First-principles data

Formula & Case & Theory & Remark & Assigned motion's contribution to the vibrational band [%] \\
\hline
α-cristobalite SiO2(101) surface with 4.9 single silanol groups per nm² & band of the torsion of OH bonded to Si (2 modes per cell) at the reacting site after the step O-SiH2I* + H2O → O-SiH2(OH)* + HI (earlier: SiH2I2 binds at O-H and loses I as HI), 1.6 nm² surface cell & r2SCAN+rVV10 & the product may have lower forms; less sure, as it couples to atoms that were held & 75 \\